compound & space group & system & method & remark & result \\
\hline
a shorted capacitor of wurtzite Ga0.67Sc0.33N (0001) between Ta(110) electrodes & - & 8 cation planes thick, ordered alloy with zigzag chains of the rarer cation, bcc Ta strained to fit the film, single domain, at the interface that the polarization points toward & r²SCAN+rVV10 & not checked against measurements; the electrode is strained by up to 6.4%; an interface reacted; the film reconstructed here & density of atomic contacts across the interface between film-side Sc and electrode-side Ta 14.1 per nm²; minimum d(Sc–Ta) across the interface (film Sc, electrode Ta) 2.92 angstrom; mean separation of film Sc and electrode Ta atoms in contact across the interface 3.27 angstrom \\
the gas-phase ligand exchange TaHCl4 + BH3 → TaH2Cl3 + BH2Cl & - & - & collision-limit rate theory on r²SCAN-D4//ωB97X-D3(BJ) & not checked against measurements; no saddle was found, and the real rate may be far lower; the pair may be trapped as a complex & common logarithm of an upper bound on the second-order rate coefficient in cm³ molecule⁻¹ s⁻¹ at 100 °C in the infinite-pressure limit -15.3; common logarithm of an upper bound on the second-order rate coefficient in cm³ molecule⁻¹ s⁻¹ at 200 °C in the infinite-pressure limit -13.8; common logarithm of an upper bound on the second-order rate coefficient in cm³ molecule⁻¹ s⁻¹ at 300 °C in the infinite-pressure limit -12.9; common logarithm of an upper bound on the second-order rate coefficient in cm³ molecule⁻¹ s⁻¹ at 400 °C in the infinite-pressure limit -12.2 \\
amorphous In-Ga-Zn oxide (In:Ga:Zn = 2:1:3) & - & Ga atom (neighbours O at 1.80, 1.87 and 1.88 Å; H at 1.61 Å; nearest metal Zn at 2.88 Å; 1.61 Å from the defect) at interstitial H (charge -1; as H on metal; nearest metals Ga at 1.6 Å, In at 2.1 Å, In at 2.9 Å, Zn at 3.4 Å and Ga at 3.7 Å) & LAK on r²SCAN geometries & such values missed their lab check; a learned potential made the glass; usually not the lowest form at this charge; includes a lasting rearrangement of the glass & ⁷¹Ga C_Q -9.7 MHz; quadrupole asymmetry parameter η 0.66 \\
h-BN & P63/mmc & Al on B's site next to Be on B's site, at the measured lattice, charge 0, spin 1/2, about C1 symmetry, nucleus: N with 3 B at 1.43 to 1.47 Å, 2.4 Å from the atom with the most spin & DFT-HSE06 & - & smallest-magnitude principal value of the ¹⁴N hyperfine tensor 2.13 MHz; nitrogen-14 hyperfine interaction tensor eigenvalue with the middle absolute value 2.53 MHz; ¹⁴N hyperfine A-tensor eigenvalue with the largest absolute value 10.3 MHz; core-polarization contribution to the ¹⁴N isotropic hyperfine coupling constant -2.54 MHz \\
an antiparallel bilayer of CdBr2 in AbC AcB stacking & - & sites lettered from the bottom, anions in capitals & optB86b-vdW & not checked against measurements & Δφ (electrostatic potential in vacuum, above minus below) 2.6 mV; rigid-layer shear (C) mode frequency 13.1 1/cm; rigid-layer breathing mode frequency 25.9 1/cm; avg. ESP at upper-layer atoms minus avg. ESP at lower-layer atoms 2.9 mV \\
1L AlTe (GaSe type) on polar 1L In2S3 (α-In2Se3 type) & - & 1×1 on 1×1 cells, the polar layer strained to fit, as the polar layer's dipole switches from away from GaSe-type AlTe to toward it & rev-vdW-DF2 & not checked against measurements; rough, as the gap is nearly or fully closed & change in the electric potential rise from the lower to the upper vacuum region 2.064 V; change in the mean electrostatic potential at GaSe-type AlTe's atoms relative to the polar layer's 0.847 V \\
metathesis reaction NbBr5 + SiH2Cl2 → NbHBr4 + SiHBrCl2 in the gas phase & - & - & ωB97M-V//ωB97X-D3(BJ) & not checked against measurements & reaction enthalpy ΔHr (298 K) -2.1 kJ mol⁻¹; Gibbs free energy of the products relative to the reactants at 100 °C and 1 bar -8.9 kJ mol⁻¹; Gibbs free energy of the products relative to the reactants at 200 °C and 1 bar -10.8 kJ mol⁻¹; Gibbs free energy of the products relative to the reactants at 300 °C and 1 bar -12.8 kJ mol⁻¹; Gibbs free energy of the products relative to the reactants at 400 °C and 1 bar -14.8 kJ mol⁻¹ \\
La2Si2O7 glass & - & reaction La-O + NH3 → La-NH2 + H-O of one molecule with one La-O bond, single reaction site picked for a low TS: breaking bond 2.36 Å, first shell of attacked La 7 O, first shell of leaving O 3 La, angles to the bond at leaving atom 109° and 110° & rev-vdW-DF2 on r²SCAN+rVV10 geometries & the same calculation in r2SCAN+rVV10 missed its lab check on reaction energies; a learned potential made the glass; other bonds change too; the search is unsure in glasses with a metal; the attacked bond doesn't fully break & energy change on reaction, starting from the free gas and the gas-free glass (negative when favoured) -0.31 eV \\
cyclo[C(O)CH2CH2CHCHCH2CH2CH](ads) + O(ads) → cyclo[C(O)CH2CH2CCHCH2CH2CH](ads) + OH(ads) on Pt(111) & - & - & RPBE//rev-vdW-DF2 & not checked against measurements & ΔEr (each adsorbed species calculated separately) 0.05 eV \\
TiN(111) with a complete NH monolayer at the would-be N positions & - & C atom (bonded to O and 2 C, and to Ti of the surface) of intact adsorbed hexafluoroacetylacetone (enol), adsorbate coverage of 1.08 per nm² & r²SCAN+rVV10 & an idealized termination; a bond of the surface opens & bonded C–O distance 1.39 angstrom; minimum bond distance r_min(C–C) 1.45 angstrom; d_max(C–C) 1.49 angstrom; interatomic distance of the C-Ti bond (adsorbate to substrate) 2.10 angstrom; height relative to the topmost heavy atom of the surface before adsorption 2.8 angstrom \\
clean Ir(111) surface & - & band of the C-H stretch of CH3 bonded to O (the 2nd highest in wavenumber of 3 such; one mode per cell) at the reacting site before the step OMe* + H* → MeOH (earlier: MeOH dissociates at a bond to H), computational cell 1.0 nm² in area & r²SCAN+rVV10 & such values missed their lab check in r2SCAN+rVV10 & ω_harm 2850 1/cm; anharmonicity-corrected wavenumber (Morse model) 2698 1/cm; vibrational wavenumber in the harmonic approximation with hydrogen exchanged for deuterium 2102 1/cm \\
2H-MoSe2 (P63/mmc) with a substitutional Fe_Mo density of 6.7×10²⁰ cm⁻³ (4.17% of the Mo sublattice) & - & no SOC, bulk layered, periodic neutral dopants at the undoped r2SCAN+rVV10 lattice constants, mm2 site & TASK on r²SCAN+rVV10 geometries & not checked against measurements; another form is close in energy, and other methods may prefer it; other states lie between the host-like edges & calculated change in the gap between the host-like VBM and CBM on doping -0.062 eV \\
alpha-Al2O3 & - & Ir interstitial, charge +2, spin 1/2, about Ci symmetry, nucleus: Al with 6 O at 1.82 to 2.08 Å, 2.87 Å from the atom with the most spin, mean of 2 alike & PBEsol on HSE06 geometries & - & ²⁷Al quadrupolar coupling constant -2.31 MHz; atomic spin population (Voronoi partitioning) -0.001 electrons \\
α-cristobalite SiO2(101) surface with 4.9 single silanol groups per nm² & - & band of the bend of NH bonded to C and Hf (the lower in wavenumber of 2 such; one mode per cell) at the reacting site after the step O-HfCl3* + MeNH2 → O-HfCl2(NHMe)* + HCl (earlier: HfCl4 binds at O-H and loses Cl as HCl), computational cell 1.6 nm² in area & r²SCAN+rVV10 & such values missed their lab check in r2SCAN+rVV10; the product may have lower forms; less sure, as it couples to atoms that were held & ω_harm 551 1/cm; vibrational wavenumber in the harmonic approximation with hydrogen exchanged for deuterium 420 1/cm \\
gaseous BiBr3 & - & name: bismuth tribromide & binary-encounter-Bethe (BEB) theory on Hartree-Fock orbitals with an ωB97M-V threshold & this method missed its lab check & maximum total electron-impact ionization cross section 16.1 Å² \\
CuAu-I ordered InGaAs2 & - & S-H pair (S_As–H_i), In and Ga in alternate (001) planes (the real alloy is mostly random), charge 0, Cs symmetry, local vibrational mode: the 2nd highest of 5, a bend or wag of H across its bond to Ga & DFT-r2SCAN & - & KE(defect H)/KE(mode) 0.99; angle between the c axis and the displacement of the defect H atom 90 degrees \\